HSE06 on r2SCAN geometries predicts that the 24 Ga atoms in low-density a-InGaZnO₄ (ρ = 5.53 g/cm³) (defect-free, melt-quenched sample 8) (remark: such values missed their lab check; a learned potential made the glass) has a mean size of the quadrupole coupling C_Q of ⁷¹Ga (over all) of 16.8 MHz, a mean size of the quadrupole coupling C_Q of ⁷¹Ga (over the 20 bonded to 4 O) of 16.6 MHz and a mean size of the quadrupole coupling C_Q of ⁷¹Ga (over the 4 bonded to 5 O) of 17.7 MHz.
HSE06 predicts that a Ta substitutional on Si in 4H-silicon carbide (lattice site of multiplicity 2 and Wyckoff letter a, bonded to 4 C, bond lengths averaging 1.88 Å) (remark: spin-orbit coupling matters here, and is left out; less sure for a partly filled d or f shell; a lower state may be missing; the host's gap may be too narrow) has a transition level above valence band (+1/0) of 2.51 eV and a transition level below conduction band (+1/0) of 0.63 eV.
r2SCAN-D4/SMD//B3LYP-D4 with 12 explicit outer waters predicts that the reaction of [Pd(H₂O)₄]²⁺ with C₃H₃N₂⁻ in water to give [Pd(C₃H₄N₂)(OH)(H₂O)₂]⁺ and H₂O (ligand, in any protonation state: imidazole) (remark: the same calculation in ωB97M-V/SMD missed its lab check; the method's mean absolute error on like measurements is 1.9 log units; a structure keeps a stray imaginary mode) has a log10 of the binding constant at 25 °C of 23.0.
r2SCAN+rVV10 predicts that an F atom (bonded to Ti; accepting an H bond from O; one of 4 alike) of intact adsorbed TiF4 on SiO₂(101) (α-cristobalite, single SiOH: 4.9 nm⁻²) (surface concentration Γ = 0.61 nm⁻²) has a bond length F-Ti of 1.81 Å, a hydrogen-bond length from H to its acceptor (accepted from O) of 1.73 Å and a height above the adsorbate-free surface's top heavy atom of 0.7 Å.
HSE06 gives the complex formed by As on a lattice site and a C interstitial in c-silicon (M_tot = 0 μ_B at q = +1, M_tot = 1 μ_B at q = 0, metastable state at q = 0) a mass-weighted displacement ΔQ between the charge states (+1/0) of 1.51 amu^½ Å and a largest displacement of an atom between the charge states (+1/0) of 0.25 Å.
transition-state theory on optB88-vdW//r2SCAN+rVV10 gives the reaction Si-H* + PCl3 → Si-Cl* + PHCl2 on Si₀.₅Ge₀.₅(100)-(2×1) slab with one H adsorbed on each atom of the surface dimers (in-plane cell area 1.22 nm², pressure of the gas 10 Pa) (remark: r2SCAN+rVV10 missed its lab check on sticking probabilities; one random arrangement of the alloy; the saddle covers only part of the step; with estimated vibrations) a log10 of the net rate per site in s⁻¹, ignoring competing reactions (150 °C) of -9.4, a log10 of the net rate per site in s⁻¹, ignoring competing reactions (250 °C) of -7.6, a log10 of the net rate per site in s⁻¹, ignoring competing reactions (350 °C) of -6.3 and a log10 of the net rate per site in s⁻¹, ignoring competing reactions (450 °C) of -5.4.
B2GP-PLYP-D3(BJ)//ωB97X-D3(BJ) predicts that the gas-phase ion-pair formation e⁻ + Ge(vinyl)4 → Ge(vinyl)3⁺ + C2H3⁻ + e⁻ (remark: not checked against measurements) has a thermochemical threshold energy at 0 K of 9.12 eV.
PBEsol predicts that centrosymmetric orthorhombic (Pbcn) Hf₀.₅Zr₀.₅O₂ with Sb dopants on 12.5% of the metal sites and dopant-compensating vacancies on 3.12% of the O sites (σ = 0, single SQS configuration, Hf₁₄Zr₁₄Sb₄O₆₂) (remark: not checked against measurements) has a shortest edge of the pseudocubic cell of 4.983 Å, a middle edge of the pseudocubic cell of 5.209 Å and a longest edge of the pseudocubic cell of 5.676 Å.
r2SCAN+rVV10 gives wurtzite GaN with 8.33% La on the cation sublattice ((0001) film with ε_xx = ε_yy = +2% in the film plane, one Ga₄₄La₄N₄₈ SQS supercell, all dipoles reversed together via the layered hexagonal structure) a mean travel of the anions relative to the cations of 1.200 Å and an effective charge of an anion over its travel of -3.05 e.
ωB97M-V//PBE0-D3(BJ) gives the gas-phase reaction ZrEt4 + H2S → ZrEt3(SH) + C2H6 (remark: not checked against measurements; the barrier from the reactants' complex may be much higher) an activation enthalpy at 298 K (one step, from separated reactants) of 2.5 kJ/mol, a Gibbs energy of activation at 298 K and 1 bar (one step, from separated reactants) of 57 kJ/mol, a Gibbs energy of activation at 500 K and 1 bar (one step, from separated reactants) of 93 kJ/mol and a Gibbs energy of activation at 700 K and 1 bar (one step, from separated reactants) of 128 kJ/mol.
PBE0-D3(BJ)/SMD//B3LYP-D4 predicts that the aqueous cleavage of the Si-Si bond of Si(SiH3)2(OH)-SiH3 (a cluster model of silicon) by HF with HCl (3 further explicit waters, etchant at 1 mol/L, its parts already together, associative path) (remark: this method missed its lab check; the change with temperature is unreliable) has a log10 of the Eyring rate per bond in s⁻¹ (80 °C, 1 mol/L of preassociated etchant) of -6.7.
RPBE//rev-vdW-DF2 gives the PO/Rh(211) adsorption system (remark: the same calculation in rev-vdW-DF2 missed its lab check) a formation energy (against H2O(g), PH3(g) and H2(g)) of -1.95 eV.